[optB88-vdW] Ga4Pb [I4/m]: volume = 22.9 Å³ per atom